Task: estimate the PBE0-D3(BJ)/SMD//B3LYP-D4 with no outer waters result for the aqueous conversion of [Pd(CH2N5)(CH3N5)(OH)(H2O)] (square planar, singlet, ligand bound by 2 ring N, protonated at ring N) to [Pd(CH2N5)2(H2O)2] (square planar, singlet, ligand bound by 2 ring N) (balanced by liquid water; ligand, in any protonation state: 5-aminotetrazolate) (remark: not checked against measurements).
Answer: ΔG⦵ at 25 °C 1.8 kJ mol⁻¹

Q: What does PBEsol on HSE06 geometries give for interstitial H (charge +1; 1.0 Å into the amorphous SiO2 from the interface; nearest its centre are H at 0.0 Å, O at 1.0 Å and O at 2.1 Å) in a stack of orthorhombic Hf0.5Zr0.5O2(100) on amorphous SiO2 (remark: atoms' shifts narrowly missed their lab check; one small model of the interface; the alloy is an ordered stand-in)?
A: The defect-induced initial-state O 1s core-level shift for one atom 1.0 Å from the defect center is 0.88 eV, the defect-induced initial-state O 1s core-level shift for one atom 2.1 Å from the defect center is 0.25 eV, the defect-induced initial-state Si 2p core-level shift for one atom 2.5 Å from the defect center is 0.44 eV, the defect-induced initial-state O 1s core-level shift for one atom 2.7 Å from the defect center is 0.46 eV, the defect-induced initial-state O 1s core-level shift for one atom 2.8 Å from the defect center is 0.21 eV and the defect-induced initial-state Zr 3d core-level shift for one atom 2.9 Å from the defect center is 0.27 eV.

Q: What does HSE06 + transition-state theory with r²SCAN prefactors give for an O vacancy with two H inside, in amorphous GaZnO (cation ratio Ga:Zn = 1:5) (site mean) (remark: a learned potential made the glass; not checked against measurements)?
A: The log10 k_hop(100 °C) in s⁻¹, minimum-Ea H migration between metal cations, defect charge 0 is 3.1, the log10 k_hop(250 °C) in s⁻¹, minimum-Ea H migration between metal cations, defect charge 0 is 6.0 and the log10 k_hop(400 °C) in s⁻¹, minimum-Ea H migration between metal cations, defect charge 0 is 7.6.

Task: estimate the RPBE on r²SCAN+rVV10 geometries result for a shorted capacitor of wurtzite Al0.67Sc0.33N (0001) on Mo(110) and under Ti-ended TiN(111) (8 cation planes thick, ordered alloy with zigzag chains of the rarer cation, bcc Mo and rock-salt TiN strained to fit the film, abrupt single-domain model, polarized away from the top interface) (remark: not checked against measurements; the top electrode is strained by up to 5.6%).
Answer: out-of-plane internal field E_int in the film (positive if parallel to the polarization) 4.1 MV/cm

Q: What does r2SCAN give for the F-43m AlSb host with magnesium incorporated at 3.12% of the aluminum lattice positions (5.4×10²⁰ cm⁻³) (neutral dopants in a periodic supercell, lattice constants fixed at the undoped r2SCAN+rVV10 values, without SOC) (remark: not checked against measurements)?
A: The impurity scattering potential for holes (rms matrix element times cell volume) at q = 0.51 Å⁻¹ and 0.21 eV from the valence band edge is 63 eV Å³.

Task: estimate the HSE06 result for an O vacancy–La complex (2 La in place of 2 neighbouring Hf) near the interface between monoclinic HfO2(001) and amorphous SiO2 (located in the monoclinic-phase HfO2, 0.2 Å off interface #1) (remark: one site in one model; the defect moves or rebonds away from this site; this method missed its lab check).
Answer: height of the 0/-2 charge-state transition level above the valence band maximum of monoclinic HfO2 4.59 eV

Q: What does r²SCAN+rVV10 give for the reaction O(surface) + 2 HF(g) → 2 F(surface) + H2O(g) on rearranged form of fluorinated α-Al2O3(1-102), with terminal F and bridging F, after replacing 1.6 O per nm² by 2 F each (1.22 nm² cell) (remark: not checked against measurements; a rebuilt layer, which a real surface needn't reach)?
A: The avg. reaction energy, zero to current coverage is -1.91 eV and the mean energy of reaction for raising the coverage from 0.8 per nm² to this value is -1.98 eV.

Q: What does HSE06 on r²SCAN+rVV10 geometries give for the AbbA BccB-stacked GaSe-type In2SSe bilayer, upper layer S-In-In-Se and lower layer Se-In-In-S from the bottom (stacking sequence read from the bottom up, capital letters denote anions) (remark: not checked against measurements)?
A: The computed Eg is 2.09 eV.

Task: estimate the B3LYP-D4/C-PCM result for the second intermediate in the aqueous cleavage of the Si-N bond of Si(NH2)3-NH2 (a cluster model of silicon nitride) by F⁻ (4 further explicit waters, etchant at 1 mol/L, associative path; at this point: adduct).
Answer: d(Si–N) for the bond to the leaving group 1.762 angstrom, Si-F bond length (entering group) 1.730 angstrom and angle subtended at the central atom by the added group and the leaving group 92 degrees

Task: estimate the DD-r²SCAN result for Pt on Ga's site in CuAu-I ordered InGaAs2 (P-4m2) (an ordered alloy, in its lowest form at each charge) (remark: the spin is unsure; not checked against measurements).
Answer: relaxation volume in charge state +1 with the Fermi level at the valence band maximum -1.5 Å³, V_rel (q = +1, EF = CBM) 14.4 Å³, formation energy shift per percent of tensile biaxial (001) strain, q = +1, at EF = EV -92 meV/%, lower limit over orientations of the formation energy vs. tensile strain slope, [100] uniaxial stress in the tetragonal setting, charge +1, Fermi energy at the valence band edge -109 meV/% and strain coefficient of the formation energy (tension positive) for uniaxial loading along [100] of the tetragonal cell with free lateral relaxation, most positive over orientations, charge +1, Fermi level at EV 18 meV/%

Task: estimate the HISS result for a pair made of hafnium-site lutetium and oxygen-site fluorine in monoclinic hafnium(IV) oxide (P21/c) (oxygen site having 3 hafnium neighbours, mean distance 2.08 Å, excess of spin-up over spin-down worth 1 μB at charge +1 and 0 μB at charge 0) (remark: the host also self-traps holes; such values missed their lab check).
Answer: Franck-Condon photoionization energy for hole release from charge +1 2.23 eV

Q: What does RPBE on r²SCAN geometries give for vacancy-mediated migration of lithium in Ti (titanium) (P63/mmc) (occupying the Ti lattice site, associated with a missing Ti atom) (remark: the same calculation in r2SCAN missed its lab check on differences between solutes; a structure wasn't relaxed in its final electronic state)?
A: The Ea for diffusion, equilibrium cv is 2.54 eV and the diffusion activation energy at constant vacancy concentration is 0.46 eV.